Simulation summary

| compound | system | functional | remark | result |
|---|---|---|---|---|
| vacuum-separated ZrO2 (010) slab containing 6 cation layers and constructed from the monoclinic structure (space group P21/c) | with 2 H2O taken up on each face per 27 Å² cell | one-shot HSE06 on r2SCAN+rVV10 orbitals and geometries | not checked against measurements; sensitive to the arrangement of H; the k-mesh can miss a band edge | electron affinity (from the bulk band edge, mean of both faces) 1.49 eV |
| vacuum-separated Hf0.5Zr0.5O2 (011) slab containing 8 cation layers and constructed from the monoclinic structure (space group P21/c) | Hf and Zr in alternate planes, with 1 HF taken up on each face per 38 Å² cell | r2SCAN+rVV10 | not checked against measurements; sensitive to the arrangement of H; the k-mesh can miss a band edge | electron affinity (from the bulk band edge, face with the higher vacuum level) 3.36 eV; electron affinity (from the bulk band edge, face with the lower vacuum level) 3.30 eV |